Calculated properties

r2SCAN+rVV10 gives OH adsorbed on hydroxylated β-Ga2O3(010), with 5.8 terminal OH and 5.8 bridging OH per nm² (intact molecule, surface coverage 0.73 nm^-2) a Bader net charge on the adsorbed molecule or its fragments of -0.21 e, a shift in the local vacuum level above the surface upon adsorption of 0.07 eV and an adsorbate spin magnetic moment from Hirshfeld partitioning (absolute value) of 0.67 Bohr magnetons.
r2SCAN meta-GGA gives Ga on Al's site in AlSb (space group F-43m) (neutral) an isotropic on-site force constant of Ga of 7.7 eV/Å².
optB88-vdW//r2SCAN+rVV10 gives the reaction O-H* + AlMe2(OiPr) → O-AlMe(OiPr)* + CH4 (AlMe2(OiPr) = isopropoxodimethylaluminium) at a full inhibitor layer of (dimethylamino)trimethylsilane (bound by SiMe3(NMe2) + H* → SiC3H9* + C2H7N; 2.7 per nm²), less one molecule per cell, on amorphous Al₂O₃ surface bearing 7.2 OH groups per nm² (surface cell area 1.11 nm²) (remark: not checked against measurements; one patch of a glass that a learned potential made; the slab has a lower form) a saddle-point energy relative to the isolated reactants of -1.82 eV, an E_a from the adsorbed state of 0.71 eV, a TS energy on the inhibited surface relative to that on the uninhibited surface, each at its best site of 0.00 eV, a reaction energy to the adsorbed products, relative to the separated reactants of -2.78 eV and a ΔE, separated reactants → separated products of -3.71 eV.
ωB97M-V//ωB97X-D3(BJ) gives gaseous CrO2HEt (name: ethylhydridodioxochromium) a Cr 3d contribution to the orbital occupied by the extra electron in the rearranged anion of 76 %, an O 2p contribution to the orbital occupied by the extra electron in the rearranged anion of 15 %, an excess-electron MO character beyond the occupied free-atom AO shells in the rearranged anion of 5 % and a r_rms of the excess-electron orbital (rearranged anion) of 1.1 angstrom.
r2SCAN on HSE06 geometries predicts that Ti on Si's site next to a vacancy of C in 4H-SiC (space group P63mc) (4H polytype, charge -1, spin 1/2, on the hexagonal site of C and the quasi-cubic site of Si, about Cs symmetry, nucleus: Si with 3 C at 1.90 to 1.91 Å and 1 Ti at 2.63 Å, 2.63 Å from the atom with the most spin) (remark: the isotropic part lacks core polarization) has a ²⁹Si Fermi contact term of 35.2 MHz and an A_dip(²⁹Si) (A∥ = A_iso + 2A_dip) of 1.79 MHz.
ωB97M-V//ωB97X-D3(BJ) gives the gas-phase dissociative electron attachment e⁻ + GeCl2(OtBu) → GeCl2⁻ + OtBu (remark: not checked against measurements) a thermochemical threshold E_th(0 K) of 0.28 eV.
r2SCAN + transition-state theory with r2SCAN vibrations gives substitutional Cu on the Al sublattice paired with a single Al vacancy in CuAl (space group C2/m) (β = 125°) (remark: this method missed its lab check on diffusion in compounds; its lowest form is Cu vacancy plus 2 × Cu on Al's site; a lower path may exist) a log10 of the defect diffusion coefficient along the b axis in cm²/s at 300 °C of -12.3.
rev-vdW-DF2//r2SCAN+rVV10 gives the reaction Zr* + F* + SiH4(g) → ZrH* + SiH3F(g) at a top Zr atom (originally bonded to 6 F) on (100) crystal plane of beta-phase ZrF₄, as a surface (1.54 nm² supercell) (remark: not checked against measurements) a reaction energy of the ligand's uptake of 1.11 eV.
DD-PBE0 on HSE06 geometries gives a vacancy on the Al sublattice paired with a vacancy on the N sublattice in w-AlN (charge +3, spin 3/2, about Cs symmetry, nucleus: Al with 4 N at 1.89 to 1.90 Å, 2.84 Å from the atom with the most spin) (remark: a state with opposed spins is lower; the ground state is unsure; the isotropic part lacks core polarization) a ²⁷Al Fermi contact coupling A_iso of 2.51 MHz and a ²⁷Al dipolar hyperfine coupling b (A_∥ = a_iso + 2b) of 0.19 MHz.
LAK ΔSCF on r2SCAN geometries predicts that an O atom (neighbours Ga at 1.82 Å (which has 4 O), Zn at 1.94 Å (4 O), Zn at 2.02 Å (4 O); 2.57 Å from the defect) at interstitial H (charge -1; as H on metal; nearest metals Zn at 1.6 Å, Zn at 1.8 Å, In at 2.9 Å, Zn at 3.0 Å and In at 3.3 Å) in a-In–Ga–Zn–O with cation ratio In:Ga:Zn = 1:1:4 (remark: not checked against measurements; a learned potential made the glass; usually not the lowest form at this charge; without the cell's charged background, about 0.2 eV higher per unit of positive charge) has an O 1s core-level binding energy shift relative to the O average in the defect-free film of -0.48 eV.
HSE06-D3(BJ)//r2SCAN+rVV10 gives the reaction GeH4(g) → GeH3* + H* (dissociative adsorption) at facing atoms of two dimer rows (bare Si and bare Si) on clean silicon (001) surface with a 2×1 reconstruction (2.36 nm² supercell) (remark: not checked against measurements) an adsorption energy before reaction (negative if bound) of -0.61 eV.
r2SCAN-D4//ωB97X-D3(BJ) predicts that gaseous ZnEt2(PMe3) (name: diethyl(trimethylphosphine)zinc) (remark: not checked against measurements) has a vertical IE of 7.28 eV and an IP_ad of 6.43 eV.
HSE06 hybrid DFT gives Ir on C's site in C (space group Fd-3m) (remark: spin-orbit coupling matters here, and is left out; less sure for a partly filled d or f shell; the host's gap may be too narrow) a (+/0) level relative to the valence band maximum of 3.19 eV, a (+/0) level's depth below the conduction band minimum of 2.11 eV, a (0/-) level relative to the valence band maximum of 4.28 eV and a (0/-) level's depth below the conduction band minimum of 1.02 eV.
transition-state theory on rev-vdW-DF2//r2SCAN+rVV10 gives the ligand transfer F* + AlCl(CH3)2 → CH3* + AlFCl(CH3), which hands CH3 to a top Sc atom (originally bonded to 5 F) on ScF₃(100) at its fivefold site (1.62 nm² supercell) (remark: r2SCAN+rVV10 missed its lab check on barriers; a higher saddle may lie on the way; a lower path may exist; the barrier may be largely the molecule's release from another site; the products lie above the transition state) a log10(k/s⁻¹) from the adsorbed state at 150 °C of 1.7, a log10(k/s⁻¹) from the adsorbed state at 250 °C of 3.6 and a log10(k/s⁻¹) from the adsorbed state at 350 °C of 4.8.
r2SCAN ΔSCF on r2SCAN+rVV10 geometries predicts that a Zr atom (bonded to 4 Cl, and to 2 O of the surface) of intact adsorbed ZrCl4 on HfO₂(-111) (monoclinic, clean surface) (adsorbed at an areal density of 0.76/nm²) (remark: not checked against measurements; partly dissociated, with a bond stretched by over 18%; less sure for a transition metal in a compound) has a ΔE_B(Zr 3d5/2) relative to Zr bound to 4 Cl in ZrCl₄(g) of -1.82 eV, a Zr 3d5/2 CLS in the initial-state approximation, relative to Zr bonded to 4 Cl in an isolated ZrCl₄ molecule of -0.53 eV and a Zr 3d5/2 core-level shift minus its initial-state part, relative to Zr bonded to 4 Cl in gas-phase ZrCl₄ of -1.29 eV.
r2SCAN meta-GGA gives an isolated [001] wire in vacuum, 0.47 nm in diameter, of NiSi (space group Pnma) (8 atoms per unit cell, composition Ni₄Si₄) (remark: this method missed its lab check on elements' work functions; magnetic here, unlike the bulk, perhaps spuriously) a Φ of 4.67 eV.